DFT results

HfTiTa2Si8 (P2) by rSCAN => density of states within about 0.4 eV of the Fermi level 0.257 states/eV per atom
MnRh$_{3}$O$_{8}$ (R-3m) by rev-vdW-DF2 => density of states within about 0.4 eV of the Fermi level 0.731 states/eV per atom, spin polarisation near the Fermi level 9.03 %, largest spin moment on one atom 2.670 μB